Computed values

According to HSE, the (100) surface of Cd5S3Se2 [Imm2] (8.4 Å film) has an ionization energy of 6.46 eV. According to r²SCAN, a (110)-oriented HgAg<sub>2</sub>GeS<sub>2</sub>Te<sub>2</sub> surface [Fmm2, orthorhombic] (12.0 Å film) has an ionization energy of 5.68 eV. At the r²SCAN level, the (100) surface of NaMg2AlS4 [I-42m] (9.0 Å film) shows an ionization energy of 6.20 eV. At the GGA-PBEsol level, a (010)-oriented AlIn<sub>2</sub>BSb<sub>4</sub> surface [Cm, monoclinic] (8.6 Å film) shows an ionization energy of 4.72 eV. According to GGA-PBEsol, a (11-20)-oriented HgScRbBr<sub>6</sub> surface [P312, trigonal] (14.1 Å film) has an ionization energy of 6.89 eV. According to HSE, a (11-20)-oriented ScCsGeBr<sub>6</sub> surface [P312, trigonal] (7.0 Å film) has an ionization energy of 7.32 eV. According to GGA-PBEsol, a (110)-oriented Pb<sub>2</sub>SSe surface [I4<sub>1</sub>/amd, tetragonal] (8.5 Å film) has an ionization energy of 4.67 eV. According to TASK, a (100)-oriented Fr<sub>5</sub>HF<sub>4</sub> surface [I4/m, tetragonal] (9.7 Å film) has an ionization energy of 2.78 eV. According to r²SCAN, a (100)-oriented VTlCs<sub>2</sub>Se<sub>4</sub> surface [I-42m, tetragonal] (4.2 Å film) has an ionization energy of 5.25 eV. According to r²SCAN, a (100)-oriented ZnLiPO<sub>4</sub> surface [I-4, tetragonal] (4.7 Å film) has an ionization energy of 7.91 eV. According to SOGGA, a (110)-oriented zircon-type DyAsO<sub>4</sub> surface (5.0 Å film) has an ionization energy of 5.97 eV. According to WC, a (101)-oriented GaKPo<sub>2</sub> surface [I4/mcm, tetragonal] (11.0 Å film) has an ionization energy of 4.29 eV. According to r2SCAN+D3(BJ), a sheet of Cu2SnBr6 [R-3] (3 layers) has an ionization energy of 5.97 eV. At the GGA-PBEsol level, a (010)-oriented CdAg<sub>2</sub>SiSeTe<sub>3</sub> surface [Cm, monoclinic] (8.8 Å film) shows an ionization energy of 5.32 eV. At the GGA-PBEsol level, the (11-20) surface of RbLuO2 [P63/mmc] (8.5 Å film) shows an ionization energy of 2.82 eV. According to r²SCAN, a (010)-oriented Ga<sub>2</sub>SeTe<sub>2</sub> surface [Cc, monoclinic] (10.5 Å film) has an ionization energy of 5.34 eV. At the GGA-PBEsol level, the As<sub>Se</sub> defect (site 1 of 2) in a sheet of ZrSe<sub>2</sub>I<sub>2</sub> (1 in 12) shows an ionization energy of 5.24 eV. At the HISS level, a (010)-oriented CdAg<sub>2</sub>GeSe<sub>3</sub>Te surface [Cm, monoclinic] (4.2 Å film) shows an ionization energy of 6.45 eV. At the HSE level, a (11-20)-oriented ZnHg<sub>2</sub>Se<sub>3</sub> surface [P3m1, trigonal] (10.5 Å film) shows an ionization energy of 5.92 eV. At the HISS level, a (11-20) film of SnAlBaH (about 11 Å thick (on the ordered crystal's own axes), with I for the outermost H) shows an ionization energy of 4.57 eV. According to rVV10, a sheet of Ga4Se3S [C2/m] (3 layers) (remark: doubtful) has an ionization energy of 5.48 eV. According to GGA-PBEsol, a (110)-oriented Al<sub>4</sub>GaN<sub>5</sub> surface [I4/m, tetragonal] (4.6 Å film) has an ionization energy of 5.19 eV. According to r2SCAN+rVV10+SOC, the (010) surface of Cs2Al2P2S [C2/m] (9.9 Å film) has an ionization energy of 3.77 eV. At the r2SCAN+rVV10 level, a sheet of GaIn<sub>3</sub>TeSe<sub>3</sub> [Pm, monoclinic] (1 layer) (remark: doubtful) shows an ionization energy of 5.89 eV.